Compound & Case & Method & Remark & Result \\
\hline
the reaction MoCp2Cl2* → MoCp2Cl* + Cl* on Mo(110) precovered with 11.4 O per nm² & 1.75 nm² cell & r2SCAN+rVV10//rev-vdW-DF2 & the same calculation in rev-vdW-DF2 missed its lab check on clean surfaces' barriers; the layer has a lower arrangement that the search missed; the barrier may be far too high, as the path may not begin at the reactant's lowest pose; the layer rearranges into a higher form than its reference, and a lower one may exist; any barrier to entering the layer is left out; no saddle was found on the path & E$_a$,app along the proposed path (gas-phase reactant as reference) -2.51 eV \\
reaction Ru(C6H6)(chd)* → Ru(C6H6)* + chd* on Al-terminated RuAl(100) precovered with 1.2 chd per nm² & 1.61 nm² cell, chd: 1,3-cyclohexadiene & RPBE//rev-vdW-DF2 & no saddle, and the path may rise further & E$_a$,app along the proposed path (gas-phase reactant as reference) 4.31 eV \\
SiH$_3$Cl* → SiH$_3$* + Cl* on the Ni-terminated (100) surface of δ-Ni$_2$Si (b < a < c setting) with 5.7 CO/nm² preadsorbed & simulation cell of 1.05 nm² in the surface plane & rev-vdW-DF2 & this method missed its lab check on clean surfaces' barriers; the barrier may be too high, as the path starts above the reactants' lowest state; the layer rearranges into a higher form than its reference, and a lower one may exist; no saddle was found on the path & E$_a$,app along the proposed path (gas-phase reactant as reference) -0.50 eV; gas-referenced peak energy of the proposed pathway relative to that on the bare surface 0.74 eV \\
HCOOH(ads) → COOH(ads) + H(ads) on Ru(0001) with 2.9 nm⁻² of preadsorbed trimethylenemethane & 1.02 nm² cell, tmm: trimethylenemethane & r2SCAN+rVV10//rev-vdW-DF2 & the same calculation in rev-vdW-DF2 missed its lab check on clean surfaces' barriers; the barrier may be far too high, as the top wasn't joined to the reactant; any barrier to entering the layer is left out; no saddle, as the path falls straight to the products & E$_a$,app along the proposed path (gas-phase reactant as reference) -0.30 eV \\